{"formula": "RbNaHI", "sg": "P4mm, #99", "case": "-1% uniaxial strain along [001]", "xc": "PBE+D3(BJ)", "energy relative to the unstrained cell [meV/atom]": 0.410, "uniaxial stress, positive in tension [GPa]": -0.298}
{"formula": "cubic Laves phase YAl2", "case": "+0.5% biaxial strain in the (001) plane", "xc": "PET-OMAD-S (machine-learned potential)", "energy relative to the unstrained cell [meV/atom]": 0.515, "mean in-plane stress, positive in tension [GPa]": 0.832}
{"formula": "SnGe4Si", "sg": "P3m1, #156", "case": "-0.75% biaxial strain in the (11-20) plane", "xc": "DFT-PBE", "energy relative to the unstrained cell [meV/atom]": 0.987, "mean in-plane stress, positive in tension [GPa]": -0.934}
{"formula": "zinc-blende GaSb", "sg": "F-43m", "case": "+2% biaxial strain in the (001) plane, other dimensions held", "xc": "DFT (LDA)", "energy relative to the unstrained cell [meV/atom]": 8.115, "mean in-plane stress, positive in tension [GPa]": 2.231}
{"formula": "HfZrGe2O8", "sg": "I-4, #82", "case": "-1.5% uniaxial strain along [110], other dimensions held", "xc": "DFT-PBE", "energy relative to the unstrained cell [meV/atom]": 3.117, "uniaxial stress, positive in tension [GPa]": -5.788}
{"formula": "perovskite TlMnF3", "case": "+2.25% uniaxial strain along [001], other dimensions held", "xc": "PET-OMat-S (machine-learned potential)", "energy relative to the unstrained cell [meV/atom]": 2.377, "uniaxial stress, positive in tension [GPa]": 2.024}
{"formula": "Ge2SbGaTe5", "sg": "P3m1", "case": "+2% biaxial strain in the (0001) plane, other dimensions held", "xc": "PBE+rVV10L", "energy relative to the unstrained cell [meV/atom]": 6.466, "mean in-plane stress, positive in tension [GPa]": 1.789}
{"formula": "zincblende CdS", "case": "-3% biaxial strain in the (111) plane", "xc": "SevenNet-l3i5 (machine-learned potential)", "energy relative to the unstrained cell [meV/atom]": 12.80, "mean in-plane stress, positive in tension [GPa]": -2.652}
{"formula": "Sn2SSe", "sg": "Pmn21", "case": "+2% biaxial strain in the (010) plane", "xc": "DFT (LDA)", "energy relative to the unstrained cell [meV/atom]": 5.238, "mean in-plane stress, positive in tension [GPa]": 1.622}
{"formula": "Li5TaO5", "sg": "C2/m, #12", "case": "+0.75% uniaxial strain along [100]", "xc": "rVV10", "energy relative to the unstrained cell [meV/atom]": 0.173, "uniaxial stress, positive in tension [GPa]": 1.036}
{"formula": "Mg2ZnO3", "sg": "P-3m1, #164", "case": "-0.5% biaxial strain in the (11-20) plane", "xc": "rigid-ion Morse (force field)", "energy relative to the unstrained cell [meV/atom]": 0.522, "mean in-plane stress, positive in tension [GPa]": -1.802}
{"formula": "TaNb2P3", "sg": "Fdd2, #43", "case": "+3% shear strain between [010] and [001]", "xc": "DFT-PBE", "energy relative to the unstrained cell [meV/atom]": 4.808, "shear stress [GPa]": 3.285}
{"formula": "ScAl3O6", "sg": "R3, #146", "case": "+3.6% uniaxial strain along [0001]", "xc": "rigid-ion Morse (force field)", "energy relative to the unstrained cell [meV/atom]": 12.60, "uniaxial stress, positive in tension [GPa]": 12.29}
{"formula": "tetragonal WSi2", "sg": "I4/mmm, #139", "case": "-2.25% biaxial strain in the (100) plane", "xc": "PET-OMat-S (machine-learned potential)", "energy relative to the unstrained cell [meV/atom]": 20.60, "mean in-plane stress, positive in tension [GPa]": -11.24}
{"formula": "hcp Fe", "case": "+0.75% biaxial strain in the (10-10) plane", "xc": "EAM (force field)", "energy relative to the unstrained cell [meV/atom]": 0.777, "mean in-plane stress, positive in tension [GPa]": 1.368}
{"formula": "W2S3Se", "sg": "P3m1, #156", "case": "-2.4% biaxial strain in the (0001) plane", "xc": "GFN1-xTB (tight binding)", "energy relative to the unstrained cell [meV/atom]": 15.21, "mean in-plane stress, positive in tension [GPa]": -6.081}